DFT results

Within r2SCAN meta-GGA, V_N^{0} in MgZr2N (space group P63/mmc) is found to have a change in total cell magnetization due to one vacancy of 0.00 μB.
Within r2SCAN meta-GGA, V_Mg^{0} in Ag4Mg8Al3CrTe16 (space group P-4m2) is found to have a change in total cell magnetization due to one vacancy of -1.84 μB.
Within r2SCAN meta-GGA, V_S^{0} in Cu2Th3S7 (space group P63) is found to have a change in total cell magnetization due to one vacancy of 0.00 μB.
Within r2SCAN meta-GGA, V_N^{0} in CaMg2B30C6N24 (space group P-3) is found to have a change in total cell magnetization due to one vacancy of 0.00 μB.
V_Cu^{0} in Cu2HgSnTe3S (space group Cm) was studied in r2SCAN+rVV10, where its change in total cell magnetization due to one vacancy equals 0.00 μB.
V_O^{0} in Hf2O(AsO4)2 (space group Cmce) was studied in r2SCAN meta-GGA, where its change in total cell magnetization due to one vacancy equals 0.00 μB.
V_Zn^{0} in zinc tin diphosphide (ZnSnP2) (space group Cm) was studied in r2SCAN meta-GGA, where its change in total cell magnetization due to one vacancy equals 0.00 μB.
Within r2SCAN+U, V_Ni^{0} in Ni19FeO20 (space group C2/m) is found to have a change in total cell magnetization due to one vacancy of 2 μB.